Task: estimate the DFT (PBEsol) result for Mg_Al (site 3 of 3) in ordered Ga2.5Al1.5N3P (space group Cm, no. 8) (substituted fraction x = 1/6).
Answer: DOS near EF (about ±0.4 eV) 0.057 states/eV per atom

Q: What does DFT (PBEsol) give for Au substituting for Ni in Mg4NiCu2 (space group R-3m) (1 in 4)?
A: The DOS near EF (about ±0.4 eV) is 0.365 states/eV per atom.

Q: What does r2SCAN+SOC give for Br_Se (site 2 of 5) in ordered HfS0.6SeTe0.4 (space group P3m1, no. 156) (substituted fraction x = 1/15)?
A: The DOS near EF (about ±0.4 eV) is 0.219 states/eV per atom.

Q: What does DFT (PBEsol) give for intermetallic CoPtNi3Al3 (space group P4mm, no. 99)?
A: The DOS near EF (about ±0.4 eV) is 0.712 states/eV per atom.

Task: estimate the WC result for Pd_Au (next to 3 Au) in barium gold germanide Ba2Au3Ge (space group Pmm2, no. 25) (with 16.7% palladium).
Answer: DOS near EF (about ±0.4 eV) 0.522 states/eV per atom

Q: What does TM give for neutral Pt_Sn in intermetallic La2Pt3Sn (space group P6_3/mmc, no. 194) (supercell size: 36 atoms)?
A: The DOS near EF (about ±0.4 eV) is 0.718 states/eV per atom.

Task: estimate the hybrid DFT (HSE06) result for ordered TaNiGe0.5Si0.5 (space group Pmc2_1, no. 26).
Answer: DOS near EF (about ±0.4 eV) 0.383 states/eV per atom

Task: estimate the r2SCAN+rVV10 result for neutral V_Sc (site 2 of 2) in magnesium scandium oxide Mg3Sc6O (space group R-3m, no. 166) (supercell size: 40 atoms).
Answer: DOS near EF (about ±0.4 eV) 1.152 states/eV per atom

Task: estimate the HSE12s result for intermetallic NbCo5 (space group F-43m, no. 216).
Answer: DOS near EF (about ±0.4 eV) 0.545 states/eV per atom, electron spin polarization in an energy window around EF -42.02 % and largest on-site spin moment 2.010 μ_B

Task: estimate the vdW-DF2 result for Zr_Hf in hafnium niobium phosphide HfNb2P (space group Cmcm, no. 63) (substituted fraction x = 1/6).
Answer: DOS near EF (about ±0.4 eV) 0.546 states/eV per atom

Task: estimate the DFT (PBEsol) result for Ba_Sr (site 2 of 2) in intermetallic Sr2ZnAl3 (space group Cm, no. 8) (substituted fraction x = 1/8).
Answer: DOS near EF (about ±0.4 eV) 0.466 states/eV per atom

Q: What does r2SCAN+D3(BJ) give for a neutral He interstitial in BaCuO2 (space group P3121) (36-atom cell)?
A: The DOS near EF (about ±0.4 eV) is 0.491 states/eV per atom.